Nb3WS8 (space group R3m, No. 160) | HSE06+D3(BJ) | heat of formation: -1.20 eV/atom
CaCrO4 (space group I41/amd) | hybrid DFT (HSE06) (remark: doubtful: it includes the strain energy of another functional's geometry) | heat of formation: -2.19 eV/atom [experiment: formation enthalpy = -1379.1 kJ/mol (single crystal, 298 K)]